Simulation summary

melt-quenched amorphous Se62As38 by r2SCAN+rVV10 (remark: a learned potential made the glass) → density d 4.42 g/cm3
melt-quenched amorphous SiO2-Y2O3-Al2O3 (molar ratio 83.7:10.5:5.8) by r2SCAN+rVV10 (remark: a learned potential made the glass) → density d 2.85 g/cm3
amorphous Ge50As14Te26Se10 by r2SCAN+rVV10 (remark: a learned potential made the glass) → volumetric mass density 5.234 g/cm3, modulus of elasticity 35.171 GPa, average coordination number 3.167, mean bond length ⟨d⟩ 2.565 angstrom, formation energy per atom 0.053 eV atom⁻¹
melt-quenched amorphous Si0.88Al0.12O0.2N1.16 by r2SCAN+rVV10 (remark: a learned potential made the glass) → volumetric mass density 3.025 g/cm3, modulus of elasticity 240.524 GPa, average cation coordination number 4.040, mean bond length ⟨d⟩ 1.743 angstrom, formation energy per atom -1.366 eV atom⁻¹
melt-quenched amorphous Te37As22Sb21Ge20 by r2SCAN+rVV10 (remark: a learned potential made the glass) → volumetric mass density 5.518 g/cm3, modulus of elasticity 26.029 GPa, average coordination number 2.907, mean bond length ⟨d⟩ 2.681 angstrom, formation energy per atom 0.064 eV atom⁻¹
melt-quenched amorphous SnO2-Ga2O3-WO3 (molar ratio 71.3:14.9:13.8) by r2SCAN+rVV10 (remark: a learned potential made the glass) → density d 6.22 g/cm3
melt-quenched amorphous ZnO-Al2O3-In2O3 (molar ratio 85.1:10.3:4.6) by r2SCAN+rVV10 (remark: a learned potential made the glass) → volumetric mass density 5.115 g/cm3, modulus of elasticity 97.090 GPa, average cation coordination number 4.234, mean bond length ⟨d⟩ 1.964 angstrom, formation energy per atom -1.903 eV atom⁻¹
melt-quenched amorphous Hf0.36Al0.35Zr0.29O0.95N0.58 by r2SCAN+rVV10 (remark: a learned potential made the glass) → density d 6.59 g/cm3
amorphous Ta78Ti22 oxide by r2SCAN+rVV10 (remark: a learned potential made the glass) → volumetric mass density 6.853 g/cm3, modulus of elasticity 100.070 GPa, average cation coordination number 5.610, mean bond length ⟨d⟩ 1.952 angstrom, formation energy per atom -3.076 eV atom⁻¹
melt-quenched amorphous Nb2O5-TiO2-ZnO (molar ratio 38.9:52.8:8.3) by r2SCAN+rVV10 (remark: a learned potential made the glass) → volumetric mass density 4.307 g/cm3, modulus of elasticity 83.836 GPa, average cation coordination number 5.553, mean bond length ⟨d⟩ 1.953 angstrom, formation energy per atom -2.949 eV atom⁻¹
melt-quenched amorphous TiO2-Y2O3-ZrO2 (molar ratio 47.3:21.2:31.5) by r2SCAN+rVV10 (remark: a learned potential made the glass) → density d 4.82 g/cm3
amorphous Fe84.7B7.8P3.8Si2.8Cu0.7C0.2 by DFT (r2SCAN) (remark: a learned potential made the glass) → density d 7.33 g/cm3
amorphous Zr70Y30 by DFT (r2SCAN) (remark: a learned potential made the glass) → volumetric mass density 5.786 g/cm3, average coordination number 12.047, mean bond length ⟨d⟩ 3.313 angstrom, formation energy per atom 0.165 eV atom⁻¹
melt-quenched amorphous GeO2-TiO2-Nb2O5-HfO2 (molar ratio 46.4:29.8:10.5:13.3) by r2SCAN+rVV10 (remark: a learned potential made the glass) → density d 4.61 g/cm3
melt-quenched amorphous Ga2O3-SnO2 (molar ratio 80.2:19.8) by r2SCAN+rVV10 (remark: a learned potential made the glass) → density d 5.48 g/cm3
amorphous As38Ge32Se30 by r2SCAN+rVV10 (remark: a learned potential made the glass) → volumetric mass density 4.736 g/cm3, modulus of elasticity 32.363 GPa, average coordination number 3.020, mean bond length ⟨d⟩ 2.457 angstrom, formation energy per atom -0.026 eV atom⁻¹